First-principles data

1. tetragonal tungsten(VI) oxytetrachloride (WOCl4) (I4, No. 79): r2SCAN calculated bandgap 2.1 eV
2. tetragonal AgLiO4W (I-4, No. 82): PBEsol+U calculated lowest direct band-gap energy E_dir 3.150 eV
3. monoclinic C3H6N8O (P21/c, No. 14), 1 GPa: HSE06+D3(BJ) calculated lowest direct band-gap energy E_dir 4.311 eV
4. hexagonal Mo2NbS8Sn (P-6m2, No. 187): HSE06+D3(BJ) formation energy per atom -0.8 eV/atom
5. orthorhombic NaSn2Te3 (Immm, No. 71): LDA (remark: doubtful: it includes the strain energy of another functional's geometry) formation energy per atom -0.4 eV/atom
6. TiMnIrSn (F-43m): MACE-MPA-0 (machine-learned potential) (remark: without LO-TO splitting) highest optical phonon frequency at Γ 213 cm⁻¹
7. Ni2Cu7 (Immm): optPBE-vdW electronic density of states near the Fermi level (within about 0.2 eV) 0.644 states/eV per atom
8. orthorhombic MoO8Ta2 (Cmm2, No. 35): PBEsol formation energy per atom -2.6 eV/atom
9. monoclinic sodium manganese(III) oxide (NaMnO2) (P2/c, No. 13): WC net magnetization 0.0 μ_B/atom
10. C4H6N2Te2Ge (Pmmn): r²SCAN+D3(BJ) electron effective mass 1.17 m_e
11. tetragonal Co3NiPtRu5 (P4mm, No. 99): PBEsol (remark: doubtful) formation energy per atom 0.1 eV/atom
12. monoclinic Se5Te3W4 (Cm, No. 8): rev-vdW-DF2 calculated bandgap 0.9 eV
13. tetragonal potassium monouranate (K2UO4) (I4/mmm, No. 139), biaxially strained by +3% in the (100) plane: r2SCAN calculated lowest direct band-gap energy E_dir 2.291 eV
14. tetragonal EuGa6Ni (P4/mmm, No. 123): r2SCAN average volume per atom 18 Å^3/atom
15. monoclinic Mo3Ta4 (C2/m, No. 12): PBEsol formation energy per atom -0.2 eV/atom
16. LuLi6Se8 (Fm-3m): BLYP electronic density of states near the Fermi level (within about 0.4 eV) 0.939 states/eV per atom
17. 2H-CuGaO2 (P63/mmc), +2% uniaxial strain along [0001], other dimensions held: PBEsol+D3(BJ) electron effective mass 0.44 m_e
18. orthorhombic AgCu2 (Cmcm, No. 63): r2SCAN electronic density of states near the Fermi level (within about 0.2 eV) 0.291 states/eV per atom
19. tetragonal O10P2TaV (P4mm, No. 99), 4 GPa: r2SCAN average volume per atom 11 Å^3/atom
20. WAl3 (I4/mmm): HSE06 formation energy per atom -0.1 eV/atom
21. monoclinic Br6CsI (C2/m, No. 12): PBEsol bulk modulus K 9 GPa
22. rhombohedral BiIn2Te (R-3m, No. 166): r²SCAN+D4 average volume per atom 30 Å^3/atom
23. hexagonal Ge2Mg4NiPd (P-6m2, No. 187), fixed Mg4PtPdGe2 cell: SG4 electronic density of states near the Fermi level (within about 0.2 eV) 0.279 states/eV per atom
24. rhombohedral C3H12AlN (R3m, No. 160), biaxially strained by +3.6% in the (11-20) plane: r2SCAN (remark: doubtful) orientationally averaged effective hole mass (harmonic average) 3.431 m_e
25. hexagonal C2CrN2W3 (P-6m2, No. 187): revTPSS formation energy per atom -0.3 eV/atom
26. BaAg2SiS3Se (P21): HSE06 calculated bandgap 1.9 eV
27. tetragonal Ba7N2Sb3 (I4/mmm, No. 139), 4.5 GPa: r2SCAN lattice parameter a 5.206 Å, cell length c 28.44 Å, ρ 5.836 g cm⁻³, mean distance to the closest neighbouring atom 2.895 Å, minimum distance from Ba to its nearest neighbors 2.603 Å, longest Ba–X distance (X = first-shell neighbor) 2.946 Å
28. tetragonal Al7Ba2Sn (P-4m2, No. 115): LDA (remark: doubtful: it includes the strain energy of another functional's geometry) formation energy per atom -0.3 eV/atom
29. Fe3Ni (Cmmm): HSE06 net magnetization 2.3 μ_B/atom
30. tetragonal BiNiPd6 (P4/mmm, No. 123): r2SCAN (remark: doubtful) orbital moment m_orb of the most strongly magnetic element 0.062 Bohr magnetons
31. orthorhombic AuCuS (Cmcm, No. 63): PET-MAD-S 1.6 (machine-learned potential) G_VRH 20.01 GPa, E_Hill 54.09 GPa, Poisson's ratio from the Hill-averaged bulk and shear moduli 0.352, longitudinal sound velocity vl (polycrystalline) 3.171 km/s, vt (polycrystal) 1.516 km/s, Debye temperature from elastic constants 191.6 K
32. rhombohedral molybdenum(IV) oxide (MoO2) (R3m, No. 160): vdW-DF-cx G_VRH 56.05 GPa, E_Hill 142.1 GPa, elastic constant C11 495.0 GPa, elastic constant C12 177.2 GPa, elastic constant C13 11.56 GPa